Calculated properties

rhombohedral TiTa3O6 [R-3, No. 148] by HSE06 → calculated band gap 1.27 eV